DFT results

Se3Y2 (#70)
functional: r²SCAN
V/N: 29.1 A^3/atom

ReScV (#74), NM calculation
functional: r²SCAN
compression modulus: 177 GPa